When YNiOs (Imma) is calculated with r2SCAN, the density ρ is 11.27 g/cm^3, the ΔE vs. competing phases is 9 meV/atom, the cohesive energy Ec is 5.99 eV per atom and the Fermi-level density of states is 0.76 per eV per atom.

When ordered AgGa0.5Al0.5Te2 (I-4) is calculated with r2SCAN, the density ρ is 5.56 g/cm^3, the ΔE vs. competing phases is 1 meV/atom and the cohesive energy Ec is 3.04 eV per atom.

When β-quartz GeO2 (P6222) is calculated with r2SCAN, the density ρ is 3.55 g/cm^3, the ΔE vs. competing phases is 134 meV/atom and the cohesive energy Ec is 4.87 eV per atom. Measurements on GeO2 (phase not stated) find a cohesive energy of 340.9 kcal/mol (atomization energy per formula unit). Measurements on GeO2 (α) find a density of 6.239 g/cm³.

We ran r2SCAN on CoTe (P63/mmc) and found that its density ρ is 8.31 g/cm^3, its ΔE vs. competing phases is 84 meV/atom, its cohesive energy Ec is 3.53 eV per atom and its Fermi-level density of states is 0.31 per eV per atom. Experiment gives CoTe (P63/mmc) a density of 8.77 g/cm³ (B8).

We ran r2SCAN on beta-gallium oxyhydroxide and found that its density ρ is 5.41 g/cm^3, its ΔE vs. competing phases is 14 meV/atom and its cohesive energy Ec is 4.42 eV per atom. Measurements on GaO(OH) (phase not stated) find a density of 5.23 g/cm³ (orthorhombic).

We ran r2SCAN+rVV10 on InAlSe3 (P61) and found that its density ρ is 4.74 g/cm^3, its ΔE vs. competing phases is -13 meV/atom and its cohesive energy Ec is 3.75 eV per atom.

We ran r2SCAN on ordered Mg0.5Hg0.5Se (I-42d) and found that its density ρ is 5.71 g/cm^3, its ΔE vs. competing phases is 17 meV/atom and its cohesive energy Ec is 2.66 eV per atom.

When alpha-quartz-type GaAsO4 (P3121) is calculated with r2SCAN, the density ρ is 4.20 g/cm^3, the ΔE vs. competing phases is -60 meV/atom and the cohesive energy Ec is 4.50 eV per atom. Experimentally, it has a density of 4.2 g/cm³ (hexagonal).

We ran r2SCAN on BaPdO3 (Pm-3m) and found that its density ρ is 7.25 g/cm^3, its ΔE vs. competing phases is 183 meV/atom, its cohesive energy Ec is 4.40 eV per atom and its Fermi-level density of states is 0.89 per eV per atom.

We ran r2SCAN on HfMnGe (Pnma) and found that its density ρ is 10.27 g/cm^3, its ΔE vs. competing phases is 9 meV/atom, its cohesive energy Ec is 5.11 eV per atom and its Fermi-level density of states is 0.26 per eV per atom.

We ran r2SCAN on orthorhombic LaScO3 (Pnma) and found that its density ρ is 5.78 g/cm^3, its ΔE vs. competing phases is -63 meV/atom and its cohesive energy Ec is 7.13 eV per atom. Experiment gives LaScO3 (Pnma) a density of 5.786 g/cm³ (perovskite, from unit-cell volume).

When MoCoB (Pnma) is calculated with r2SCAN, the density ρ is 9.11 g/cm^3, the ΔE vs. competing phases is 5 meV/atom, the cohesive energy Ec is 5.90 eV per atom and the Fermi-level density of states is 0.26 per eV per atom.